Calculated properties

Mo3 S8 Ta1 [Pmm2, orthorhombic], -2.4% uniaxial deformation along [001] by GFN1-xTB (tight binding) (remark: doubtful: it relaxed to a cell whose proportions differ from the given one's by over 8%) -> density of states N(E) averaged over approximately EF ± 0.4 eV 0.297 states/eV per atom, strain energy 4.814 meV/atom, uniaxial stress σ (positive in tension) -3.696 GPa